When GaO3Si (P-31m) is calculated with r²SCAN+rVV10, the calculated density is 4.26 g/cm³, the energy relative to competing phases is 45 meV per atom and the cohesive energy of the solid is 5.75 eV/atom.

We ran r²SCAN+rVV10 on GePdSb (P2_13) and found that its calculated density is 8.12 g/cm³, its energy relative to competing phases is 144 meV per atom, its cohesive energy of the solid is 3.94 eV/atom and its D(EF) is 0.53 per eV per atom.